DFT results

Nb2AlC MAX phase (P63/mmc, hexagonal); r2SCAN+D3(BJ)-ATM; density of states within about 0.4 eV of the Fermi energy 0.334 states/eV per atom
La3Ga (P63/mmc, hexagonal), Si-for-Ga substitution, 1 in every 6 substituted; HISS; density of states within about 0.4 eV of the Fermi energy 0.777 states/eV per atom
TaNb2WSe8 (Pmm2, orthorhombic), neutral vacancy on the Se sublattice (next to 1 Nb and 2 Ta), cell size N_atoms = 24; rVV10; density of states within about 0.4 eV of the Fermi energy 0.478 states/eV per atom
La2Ag2Sn3 (P21/m, monoclinic), neutral vacancy on the Sn sublattice (6-fold site), cell size N_atoms = 28; r2SCAN; density of states within about 0.4 eV of the Fermi energy 0.357 states/eV per atom